orthorhombic HfNbTi₂Si₄ (space group Pmmm), +0.75% biaxial strain in the (100) plane by DFT-PBEsol -> lattice constant a 3.598 Å, lattice constant b 4.489 Å, lattice constant c 7.628 Å, density 6.463 g/cm³, mean distance to the nearest neighbour 2.595 Å, shortest distance from Hf to its first shell of neighbours 2.688 Å
tetragonal La₂FeAlO₆ (space group P4/mmm) by DFT (LDA) -> lattice constant a 3.748 Å, lattice constant c 7.544 Å, density 7.154 g/cm³, mean distance to the nearest neighbour 2.028 Å